First-principles data

| compound | symmetry | theory | bulk modulus B0 [GPa] |
|---|---|---|---|
| monoclinic cobalt borate phosphate (Co3(BO3)(PO4)) | Cm | r2SCAN+U | 108 |